Computed values

Crystal & Space group & System & Theory & Surface energy σ [J/m^2] \\
\hline
Zr2Zn3 & Fdd2 & (1 0 0) slab, slab thickness = 9.3 Å & DFT (PBEsol) & 1.9 \\